First-principles data

| formula | symmetry | theory | remark | highest zone-center phonon [cm-1] |
|---|---|---|---|---|
| AlInO3 | R3c, rhombohedral | MACE-MPA-0 (machine-learned potential) | without LO-TO splitting | 650 |